Simulation summary

compound	symmetry	system	functional	remark	computed band gap [eV]
KLaRuO4	I4mm, #107	(001)-plane biaxial strain: +3%	r2SCAN meta-GGA	-	0.00
GaBAs2	P-6m2, #187	-	DFT-LDA	doubtful: the gap is so narrow that the bands may be crossed or inverted	0.11